HSE06 hybrid DFT run on wurtzite AlN (P6_3mc, hexagonal), Hf_Al-Sc_Al pair, charge 0, spin 1/2, about C1 symmetry, nucleus: N with 3 Al at 1.87 to 1.90 Å and 1 Hf at 2.09 Å, 4.88 Å from the atom with the most spin finished: nitrogen-14 hyperfine interaction tensor eigenvalue closest to zero = 7.90 MHz, intermediate-magnitude principal value of the ¹⁴N hyperfine tensor = 7.98 MHz, ¹⁴N HFC tensor principal value of greatest magnitude = 12.1 MHz, core polarisation term of the ¹⁴N isotropic HFCC = -1.04 MHz